Calculated properties

At the r²SCAN level, Rh in hcp Ru at the symmetric tilt grain boundary with boundary plane (10-12) and rotation axis [1-210] (0.69 nm² per solute atom) (remark: this method missed its lab check) shows a segregation energy from a substitutional site in bulk Ru (negative if bound) (most stable site) of -0.09 eV.